Simulation summary

Ga2AlN2P (space group P3m1), at 20 GPa / PBEsol+D3(BJ) / DOS within ~0.2 eV of E$_F$: 0.110 states/eV per atom
tetragonal ZrNbSi$_2$As$_2$ (space group P4mm) / r2SCAN meta-GGA / DOS within ~0.2 eV of E$_F$: 0.257 states/eV per atom / VRH shear modulus G: 93.69 GPa / modulus of elasticity (Hill average): 230.8 GPa / elastic stiffness c11: 265.8 GPa / elastic stiffness c12: 76.96 GPa / elastic stiffness c13: 77.33 GPa
tetragonal TaAu$_6$Sb (space group P4/mmm), fixed TaPd$_6$Sb cell / optB86b-vdW / DOS within ~0.2 eV of E$_F$: 0.620 states/eV per atom
tetragonal VCrIr$_6$ (space group P4/mmm) / HSE06 hybrid DFT / DOS within ~0.2 eV of E$_F$: 0.483 states/eV per atom / spin polarization around the Fermi energy: 39.78 % / largest on-site spin moment: 2.874 Bohr magnetons